First-principles data

Compound	Symmetry	Theory	Result
LiAl3Ti2O9	P3	DFT-r2SCAN	flatness of the equilibrium crystal habit 1.09
ReTeS	F-43m	r2SCAN+rVV10	flatness of the equilibrium crystal habit 1; elongation of the crystal's equilibrium form 1; nanoparticle formation energy (size 5 nm) -0.294 eV/atom